Computed values

DFT-PBEsol gives CsGeCl3 (cesium trichlorogermanate) (R3m) (remark: doubtful) a computed E_gap of 1.21 eV.

In the lab, GaAs (F-43m) shows a band gap of 1.43 eV (bulk). DFT-HSE06 predicts that zinc-blende GaAs (F-43m) has a computed E_gap of 1.03 eV.